Simulation summary

PET-MAD-S 1.6 (machine-learned potential) predicts that Cd<sub>3</sub>HgZnS<sub>5</sub> (space group R3m) has a lowest optical-branch frequency at the BZ center (negative for an imaginary mode) of 20.87 1/cm.
PET-OMat-S (machine-learned potential) predicts that Rh<sub>2</sub>NiIn<sub>3</sub> (space group P-3m1) has a lowest optical-branch frequency at the BZ center (negative for an imaginary mode) of 28.57 1/cm.
MACE-MPA-0 (machine-learned potential) gives CoNiAl<sub>6</sub> (space group R3m) a lowest optical-branch frequency at the BZ center (negative for an imaginary mode) of 53.13 1/cm.
DFT (PBEsol) gives Sr<sub>2</sub>Au<sub>3</sub>Al<sub>6</sub> (space group P-62m) a lowest optical-branch frequency at the BZ center (negative for an imaginary mode) of 65.44 1/cm.
SevenNet-l3i5 (machine-learned potential) gives CaMnAsH (space group P4/nmm) a lowest optical-branch frequency at the BZ center (negative for an imaginary mode) of 58.84 1/cm.
DFT (PBEsol) predicts that CoPtNi<sub>5</sub> (space group R3m) has a lowest optical-branch frequency at the BZ center (negative for an imaginary mode) of 54.32 1/cm.
DFT (PBEsol) gives LaFeIrSi<sub>2</sub> (space group I-4m2) a lowest optical-branch frequency at the BZ center (negative for an imaginary mode) of 128.8 1/cm.
DFT (PBEsol) gives Sc5Zn4Al (space group P4/mmm) a lowest optical-branch frequency at the BZ center (negative for an imaginary mode) of 75.27 1/cm.
DFT (r2SCAN) gives Ag4Zn3 (space group I4/mmm) (remark: doubtful: it relaxed to a cell whose proportions differ from the given one's by over 8%) a lowest optical-branch frequency at the BZ center (negative for an imaginary mode) of 55.25 1/cm.
PET-MAD-S 1.6 (machine-learned potential) gives Y3Sc2 (space group C2/c) a lowest optical-branch frequency at the BZ center (negative for an imaginary mode) of 73.37 1/cm.
MACE-MPA-0 (machine-learned potential) gives TiCo<sub>2</sub>NiSi<sub>2</sub> (space group Pmn2<sub>1</sub>) a lowest optical-branch frequency at the BZ center (negative for an imaginary mode) of 87.28 1/cm.
PET-OMat-S (machine-learned potential) gives La<sub>2</sub>Cu<sub>3</sub>Al (space group P6<sub>3</sub>/mmc) a lowest optical-branch frequency at the BZ center (negative for an imaginary mode) of 35.33 1/cm.
Stillinger-Weber (force field) predicts that Cd<sub>4</sub>ZnS<sub>4</sub>Te (space group Imm2) has a lowest optical-branch frequency at the BZ center (negative for an imaginary mode) of 48.17 1/cm.
SevenNet-0 (machine-learned potential) gives Ni5As2 (space group Ibam) a lowest optical-branch frequency at the BZ center (negative for an imaginary mode) of -30.59 1/cm.
SevenNet-l3i5 (machine-learned potential) gives Ca<sub>5</sub>RhPd<sub>4</sub> (space group P4/mmm) a lowest optical-branch frequency at the BZ center (negative for an imaginary mode) of 37.67 1/cm.
rVV10 predicts that Ti2Sn3S4Se6 (space group Cm) has a lowest optical-branch frequency at the BZ center (negative for an imaginary mode) of -42.82 1/cm.
EAM (force field) gives AgCu<sub>9</sub> (space group Cmmm) a lowest optical-branch frequency at the BZ center (negative for an imaginary mode) of 92.11 1/cm.
DFT (PBEsol) predicts that Ti4MnSe8 (space group F-43m) has a lowest optical-branch frequency at the BZ center (negative for an imaginary mode) of 75.32 1/cm.
SevenNet-l3i5+D3(BJ) (machine-learned potential) gives CaS<sub>2</sub>O<sub>6</sub> (space group R3) a lowest optical-branch frequency at the BZ center (negative for an imaginary mode) of 89.57 1/cm.
DFT (PBEsol) predicts that NbMnAs (space group P-62m) (remark: not the ground state) has a lowest optical-branch frequency at the BZ center (negative for an imaginary mode) of 97.96 1/cm.
PET-OMAD-S (machine-learned potential) predicts that LaRhPdIn<sub>2</sub> (space group P4/nmm) has a lowest optical-branch frequency at the BZ center (negative for an imaginary mode) of -35.65 1/cm.
MACE-MPA-0 (machine-learned potential) predicts that Sr<sub>2</sub>Ga<sub>3</sub> (space group Cmcm) has a lowest optical-branch frequency at the BZ center (negative for an imaginary mode) of 47.51 1/cm.
PET-OMat-S (machine-learned potential) gives Ca<sub>3</sub>Mg<sub>4</sub> (space group P6<sub>3</sub>/m) a lowest optical-branch frequency at the BZ center (negative for an imaginary mode) of 77.29 1/cm.
DFT (PBEsol) gives Sn2Si7C (space group R3m) a lowest optical-branch frequency at the BZ center (negative for an imaginary mode) of 46.75 1/cm.